Simulation summary

| crystal | space group | system | theory | remark | result |
|---|---|---|---|---|---|
| monoclinic AlNbO4 | C2/m | +1.5% uniaxial strain along [010] | DFT-HSE06 | - | longest distance from Nb to its first shell of neighbours 2.297 Å; mean transverse strain -0.379 % |
| Ta2Nb9 | C2/m | +4.5% strain applied along the [001] axis | DFT-r2SCAN | - | longest distance from Nb to its first shell of neighbours 2.988 Å; mean transverse strain -1.887 % |
| Nb3W2Mo3 | Immm | +1% biaxial strain parallel to (001) | DFT-r2SCAN | - | longest distance from Nb to its first shell of neighbours 3.234 Å; strain normal to the (001) plane -0.914 % |
| N-Nb2O5 | C2/m | - | DFT-HSE06 | doubtful: the result may have an error that comes from the set-up or the analysis | longest distance from Nb to its first shell of neighbours 2.318 Å |
| NbWGe2Si2 | C2/m | P = 2.5 GPa | DFT-r2SCAN | - | longest distance from Nb to its first shell of neighbours 2.717 Å; change in volume -1.289 % |
| Nb2MoIr3Co6 | Pmmm | +1.2% biaxial strain parallel to (001) | DFT-PBEsol | - | longest distance from Nb to its first shell of neighbours 2.692 Å; strain normal to the (001) plane -1.099 % |
| Nb2MoTe6 | C2/m | +0.5% biaxial strain in the (100) plane | r²SCAN+D3(BJ) | - | longest distance from Nb to its first shell of neighbours 3.237 Å; strain normal to the (100) plane -0.353 % |
| BiNbO4 | Cmc21 | +2% strain applied along the [010] axis | DFT-r2SCAN | - | longest distance from Nb to its first shell of neighbours 2.213 Å; mean transverse strain -0.181 % |
| Zr3NbTi2Ge4 | Amm2 | +0.8% biaxial strain parallel to (100) | DFT-r2SCAN | - | longest distance from Nb to its first shell of neighbours 2.781 Å; strain normal to the (100) plane -0.708 % |
| NbRu4Al3 | Cmmm | +0.8% biaxial strain parallel to (100) | DFT-r2SCAN | - | longest distance from Nb to its first shell of neighbours 3.084 Å; strain normal to the (100) plane -0.530 % |
| Hf3NbO8 | Cmmm | +4.5% strain applied along the [010] axis | DFT-r2SCAN | - | longest distance from Nb to its first shell of neighbours 2.195 Å; mean transverse strain -0.820 % |
| NbAu5 | Cmmm | -1% biaxial strain parallel to (001) | DFT-r2SCAN | - | longest distance from Nb to its first shell of neighbours 2.985 Å; strain normal to the (001) plane 1.636 % |